tetragonal CaIrCoSi₂ (I-4m2, #119) by GGA-PBEsol -> lowest zone-center optical phonon frequency (negative if imaginary) 176.7 cm⁻¹
tetragonal Ti₂InAl (P4/mmm, #123) by MACE-MPA-0 (machine-learned potential) -> lowest zone-center optical phonon frequency (negative if imaginary) 108.7 cm⁻¹